First-principles data

monoclinic Li4Mn3Ti5O16 in Cm, no. 8
functional: r2SCAN+U
remark: the magnetic order is undecided
max. atomic moment: 4.04 Bohr magnetons
μ_0M_s: 0.20 T
energy change from FM to the most stable non-FM ordering: -25 meV per magnetic atom

Fe8Al3 in R-3m
functional: GGA-PBEsol
max. atomic moment: 2.33 Bohr magnetons
μ_0M_s: 1.46 T
abs(P(EF)): 23 %
energy change from FM to the most stable non-FM ordering: 12 meV per magnetic atom

Lu7Ru2S2 in Imm2
functional: r2SCAN meta-GGA
remark: the magnetic order is undecided
max. atomic moment: 0.06 Bohr magnetons
μ_0M_s: 0.04 T
abs(P(EF)): 9 %

tetragonal FePd8 in I4/mmm, no. 139
functional: r2SCAN meta-GGA
max. atomic moment: 3.60 Bohr magnetons
μ_0M_s: 0.56 T
abs(P(EF)): 64 %
energy change from FM to the most stable non-FM ordering: 108 meV per magnetic atom

orthorhombic Cu16Cd8Sn7ReTe16S16 in Fmm2, no. 42
functional: r2SCAN+rVV10
remark: the magnetic order is undecided
max. atomic moment: 0.47 Bohr magnetons
μ_0M_s: 0.01 T
energy change from FM to the most stable non-FM ordering: -1 meV per magnetic atom

rhombohedral CoMnO3 in R-3, no. 148
functional: r2SCAN meta-GGA
max. atomic moment: 2.47 Bohr magnetons
μ_0M_s: 0.00 T
energy change from FM to the most stable non-FM ordering: -110 meV per magnetic atom
measured: saturation magnetisation = 0.161 T (ilmenite, 298 K)

tetragonal Ba16FeSc7Mo8O48 in I4/mmm, no. 139
functional: r2SCANh
remark: the magnetic order is undecided
max. atomic moment: 3.47 Bohr magnetons
μ_0M_s: 0.12 T

triclinic FeGe3 in P-1, no. 2
functional: r2SCAN meta-GGA
max. atomic moment: 1.19 Bohr magnetons
μ_0M_s: 0.00 T
abs(P(EF)): 0.00 %
energy change from FM to the most stable non-FM ordering: -32 meV per magnetic atom

monoclinic PbNi7Al16O32 in Cm, no. 8
functional: r2SCAN+U
max. atomic moment: 1.68 Bohr magnetons
μ_0M_s: 0.04 T
energy change from FM to the most stable non-FM ordering: -2 meV per magnetic atom

triclinic Ba17MnCr12S36 in P1, no. 1
functional: HSE06 hybrid DFT
remark: the magnetic order is undecided
max. atomic moment: 4.31 Bohr magnetons
μ_0M_s: 0.01 T
energy change from FM to the most stable non-FM ordering: -23 meV per magnetic atom

orthorhombic Ta63WN64 in Fmmm, no. 69
functional: r2SCAN meta-GGA
remark: the magnetic order is undecided
max. atomic moment: 0.47 Bohr magnetons
μ_0M_s: 0.01 T
abs(P(EF)): 7 %

MgFeP4O12 in C2/c
functional: r2SCAN+U
max. atomic moment: 3.46 Bohr magnetons
μ_0M_s: 0.00 T
energy change from FM to the most stable non-FM ordering: -2 meV per magnetic atom